{"formula": "AlZn", "sg": "No. 187", "case": "Ag incorporated on the Al sublattice (Ag(Al)), on 1 of 18 sublattice sites", "xc": "PBE+D3", "remark": "doubtful", "density of electronic states g(E) within roughly 0.4 eV on either side of the Fermi level [states/eV per atom]": 0.328}
{"formula": "Li3Zr2Ir3B", "sg": "No. 160", "case": "C incorporated on the B sublattice (C(B)), on 1 of 4 sublattice sites", "xc": "LDA", "density of electronic states g(E) within roughly 0.4 eV on either side of the Fermi level [states/eV per atom]": 0.476}
{"formula": "Zr2VN3", "sg": "P-3m1", "xc": "LAK", "remark": "doubtful", "density of electronic states g(E) within roughly 0.4 eV on either side of the Fermi level [states/eV per atom]": 0.520}
{"formula": "Ni2AgSn", "sg": "No. 225", "xc": "LDA", "density of electronic states g(E) within roughly 0.4 eV on either side of the Fermi level [states/eV per atom]": 0.598}
{"formula": "NbWSe2Te2", "sg": "No. 156", "case": "As incorporated on the Se sublattice (As(Se)) (next to 3 Nb), 12.5% As substitution", "xc": "rev-vdW-DF2", "remark": "doubtful: the average over energy may be far from the value at the Fermi level itself, and can even change the other way", "density of electronic states g(E) within roughly 0.4 eV on either side of the Fermi level [states/eV per atom]": 0.472}
{"formula": "zeta′-Au5Sn", "case": "neutral Sn-site vacancy (V(Sn)), supercell of 24 atoms", "xc": "PBE", "remark": "doubtful", "density of electronic states g(E) within roughly 0.4 eV on either side of the Fermi level [states/eV per atom]": 0.362}
{"formula": "Sn2SiGe3", "sg": "P3m1", "xc": "r2SCAN", "density of electronic states g(E) within roughly 0.4 eV on either side of the Fermi level [states/eV per atom]": 0.050}
{"formula": "D022 VNi3", "case": "neutral antisite Ni on the vanadium sublattice (Ni(V)), supercell of 36 atoms", "xc": "PBE", "density of electronic states g(E) within roughly 0.4 eV on either side of the Fermi level [states/eV per atom]": 1.005, "spin polarization near the Fermi level [%]": -1.86, "total spin magnetic moment of the cell [Bohr magnetons]": 0.986, "maximum atom-resolved spin moment [Bohr magnetons]": 0.350}
{"formula": "WMo5", "sg": "No. 10", "case": "Ta incorporated on the W sublattice (Ta(W)), 25% Ta substitution", "xc": "PBEsol", "density of electronic states g(E) within roughly 0.4 eV on either side of the Fermi level [states/eV per atom]": 0.558}
{"formula": "TaWMoAs3", "sg": "No. 6", "xc": "r2SCAN", "density of electronic states g(E) within roughly 0.4 eV on either side of the Fermi level [states/eV per atom]": 0.436}
{"formula": "CSi5", "sg": "P-6m2", "xc": "GFN1-xTB (tight binding)", "density of electronic states g(E) within roughly 0.4 eV on either side of the Fermi level [states/eV per atom]": 0.139}
{"formula": "α-SnO", "sg": "P4/nmm", "case": "In substituting for Sn, 1 in 16", "xc": "LDA", "density of electronic states g(E) within roughly 0.4 eV on either side of the Fermi level [states/eV per atom]": 0.095}
{"formula": "ZrTa2Si6", "sg": "No. 21", "case": "neutral Si-site vacancy (V(Si)) (10-fold site), supercell of 36 atoms", "xc": "vdW-DF", "density of electronic states g(E) within roughly 0.4 eV on either side of the Fermi level [states/eV per atom]": 0.329}
{"formula": "CrTiN2", "sg": "R-3m", "xc": "WC", "density of electronic states g(E) within roughly 0.4 eV on either side of the Fermi level [states/eV per atom]": 0.357, "spin polarization near the Fermi level [%]": -22.40, "maximum atom-resolved spin moment [Bohr magnetons]": 2.349}
{"formula": "Sn3GeSe8", "sg": "C2/m", "case": "neutral Sn vacancy (site 1 of 2), 24-atom cell", "xc": "LDA", "density of electronic states g(E) within roughly 0.4 eV on either side of the Fermi level [states/eV per atom]": 0.279}
{"formula": "NbMoCo4", "sg": "No. 216", "case": "Fe incorporated on the Co sublattice (Fe(Co)), 25% Fe substitution", "xc": "r2SCAN", "density of electronic states g(E) within roughly 0.4 eV on either side of the Fermi level [states/eV per atom]": 1.003, "spin polarization near the Fermi level [%]": -14.30, "total spin magnetic moment of the cell [Bohr magnetons]": 8.504, "maximum atom-resolved spin moment [Bohr magnetons]": 2.738}